DFT results

Calculations on the conversion of adsorbed CH₃C(O)₂CHC(CH₂)O and adsorbed oxygen into adsorbed CH₃C(O)₂CHC(CH)O and adsorbed OH on Rh(100) with RPBE//rev-vdW-DF2 (remark: not checked against measurements) yield a reaction energy relative to isolated adsorbed species, without coadsorbate interactions of 0.12 eV.
Calculations on the band of the Si-O stretch of O bonded to Ga and Si (mixed with the Ga-O stretch of O bonded to Ga and Si; one mode per cell) at the reacting site before the step O-H* + O-SiH2(NHtBu)* → (O)2SiH2* + tBuNH2 (earlier: SiH2(NHtBu)2 binds at O-H and loses NHtBu as tBuNH2) on amorphous InGaZnO4 with 6.9 OH per nm² (1.2 nm² cell) with DFT-PBEsol (remark: not checked against measurements; one small patch, and a learned potential made the glass) yield an out-of-plane IR intensity per cell of 15 km/mol.
With r²SCAN ΔSCF on r²SCAN+rVV10 geometries, we obtain for a surface Hf atom (bonded to 5 F and O, and to N of the adsorbate; 0.7 Å below the adsorbate-free surface's top heavy atom) beside intact adsorbed ZrCp(NMe2)3 on fluorinated (1̄11) facet of m-HfO₂ (θ_F = 18.3 nm⁻²) (coverage 0.76 per nm²) (remark: its lab check passed, but had no case like this; the surface is metastable, as it has a lower form; partly dissociated, with a bond stretched by over 18%; its calibration, in a metal, may not carry over; a bond of the surface opens; less sure, as electrons probably drifted into a level that the hole pulls down; less sure for a transition metal in a compound) a binding energy E_b of the hafnium 4f7/2 level with respect to the vacuum level of the surface without adsorbates (calibrated to one measured line) of 25.30 eV.
With LAK on r²SCAN geometries, we obtain for a Ga atom (bonded to 4 O; 3.54 Å from the defect) at interstitial H (charge -1; as a hydroxyl; nearest metals Ga at 2.4 Å, Ga at 2.6 Å, Ga at 2.6 Å, Zn at 2.7 Å and Zn at 2.8 Å) in amorphous mixed oxide of indium, gallium and zinc in the atomic proportions 1:1:4 (remark: such values missed their lab check; a learned potential made the glass; it may ionize in a larger cell; metals trap two of the electrons, and in HSE06 such forms are almost never as stable as charge +1; includes a lasting rearrangement of the glass; the sign means little, as η is near 1) a ⁷¹Ga quadrupole coupling constant (C_Q) of 10.0 MHz.
With DD-PBE0 on HSE06 geometries, we obtain for the point defect Ni_Al in alpha-alumina (R3̄c, no. 167) (charge -2, spin 1/2, about C1 symmetry, nucleus: O with 3 Al at 1.79 to 1.90 Å and 1 Ni at 2.24 Å, 2.24 Å from the atom with the most spin) an isotropic hyperfine interaction with the oxygen-17 nucleus of -25.1 MHz, a ¹⁷O anisotropic HFCC A_aniso (A∥ = A_iso + 2A_aniso) of -4.00 MHz, a nuclear quadrupole coupling constant of ¹⁷O of 2.53 MHz and a Voronoi atomic spin population ρ of 0.021 electrons.
With DFT-PBEsol, we obtain for S GB diffusion in fcc Ir (along the Σ3(111)[11̄0] STGB) (remark: the same calculation in r2SCAN missed its lab check) an excess energy of S on a substitutional site over the most favorable S configuration there of 0.00 eV and an energy of the S–vacancy complex on Ir sites above the most stable S configuration there of 0.65 eV.
Calculations on a hydroxyl's O at an O vacancy holding two H (charge +2) in amorphous mixed oxide of indium, gallium and zinc in the atomic proportions 3:1:1 with LAK on r²SCAN geometries (remark: such values missed their lab check; a learned potential made the glass; some sites include a lasting rearrangement of the glass) yield a ¹⁷O C_Q magnitude (mean of 8 sites) of 5.53 MHz, a smallest absolute ¹⁷O quadrupole coupling constant C_Q among 8 sites of 3.91 MHz, a highest absolute value of C_Q(¹⁷O) across 8 sites of 6.36 MHz and a ¹⁷O NQCC (C_Q) magnitude scatter (1σ, N = 8 sites) of 0.81 MHz.
Calculations on an O atom (neighbours In at 1.99 Å (which has 4 O), In at 2.02 Å (5 O), Ga at 2.05 Å (5 O); 2.85 Å from the defect) at an O vacancy (charge +2; the missing O was bonded to 1 In and 2 Ga; nearest metals Ga at 2.4 Å, In at 2.5 Å, Ga at 2.5 Å, In at 3.1 Å and Ga at 3.6 Å) in amorphous oxide of In and Ga in the atomic ratio 1:2 (1 eV broadening, energy scale calibrated to ZnO's measured peak) with r²SCAN with half a core hole (remark: such values missed their lab check; a learned potential made the glass; includes a lasting rearrangement of the glass) yield an O K-edge XANES onset energy at σ = 0.25 Mb of 530.62 eV, a centroid energy of the O K-edge absorption spectrum between 528 and 548 eV of 538.90 eV, a position of the 1st of 4 absorption peaks at the O K edge of 533.2 eV, a position of the 2nd of 4 oxygen K-edge absorption peaks of 538.2 eV, an O K-edge XANES peak position (peak 3 of 4) of 540.3 eV and an O K-edge NEXAFS peak position (4th of 4) of 543.0 eV.